Computed values

We ran DFT (r2SCAN) on AlBN2 (Pmc21) and found that its crystallographic density Dx is 2.86 g/cm^3, its energy above the convex hull of competing phases is 140 meV/atom and its cohesive energy is 6.21 eV atom⁻¹.